PBEsol+DMFT at 600 K with a fixed double counting gives Co2Ni [Cmcm] (double counting: fixed, bands: pbesol, kelvin: 600) a magnetic-ion character at the poorer band edge in DMFT, set to 0 if gapless or if a wide band determines the gap of 0.00 % and a mean long-time local moment on cobalt in dynamical mean-field theory of 0.87 μB.
optB86b-vdW gives Ra5Pb2Te4 [I4/mmm] an E_form of -1.33 eV/atom.
HSE06 gives Ca2RuTcO6 [P2_1/c, no. 14] a theoretical band gap of 1.15 eV.
r²SCAN+rVV10 predicts that BiRhRuO6 [P312, no. 149] has an atomic volume of 12.3 Å^3/atom.
r²SCAN+rVV10 gives HfTiMnNiSi2 [P31m, no. 157] a net magnetization of 0.30 μ_B/atom.
r²SCAN predicts that Gd2RuO5 [P2_1/c, no. 14] has an atomic volume of 12.0 Å^3/atom.
r²SCAN predicts that TiFeCoSi [Fm-3m, no. 225] has a shear modulus μ of 133 GPa and a tensile modulus of 329 GPa.
r²SCAN+rVV10 gives Sn2MoO4 [P2_1/c, no. 14] an atomic volume of 15.5 Å^3/atom.
r²SCAN+rVV10 predicts that PrZrCl7 [P-1, no. 2] (remark: 4f levels left out) has a theoretical minimum direct energy gap of 3.66 eV.
r²SCAN+U gives Zn7FeScO10 [Pm, no. 6] a D_calc of 5.35 g/cm^3 and an energy above the convex hull of competing phases of 14 meV per atom.
r²SCAN gives LuMnCoSi2 [P4/nmm, no. 129] an E_form of -0.68 eV/atom.
r²SCAN predicts that Cu2SiS3 [Cmc2_1, no. 36] has a net magnetization of 0.00 μ_B/atom.
r²SCAN predicts that CaTiSe2 [P2/c] has an atomic volume of 22.8 Å^3/atom.
HSE06 predicts that Ba4As2Te [P-4] has a theoretical minimum direct energy gap of 1.66 eV.
r²SCAN predicts that BaPd3Si5 [P6_3mc, no. 186] has an atomic volume of 18.0 Å^3/atom.
r²SCAN+rVV10 predicts that the (2-1-16) surface of HgReCl6 [R-3] has a surface formation energy of 0.30 J m⁻².